Simulation summary

At the DFT (PBEsol) level, Mn₃CoIr₂Ge₆ in Cmmm (remark: doubtful: the cell and its end members may not have kept one structure) shows an energy of mixing from MnCoGe2 and MnIrGe2 in the P6/mmm structure of -17.01 meV/atom.